Computed values

We ran r2SCAN meta-GGA on NbIrSi (F-43m, cubic) and found that its polycrystalline shear modulus in the Voigt-Reuss-Hill approximation is 92.10 GPa, its Hill-averaged Young's modulus is 242.1 GPa, its single-crystal elastic constant C11 is 311.2 GPa, its single-crystal elastic constant C12 is 170.4 GPa and its single-crystal elastic constant C44 is 110.3 GPa. We ran HSE06+D3 on C4H9AsO4S (Pc, monoclinic) and found that its As-site bond length averaged over the 4 nearest neighbours is 1.499 Å.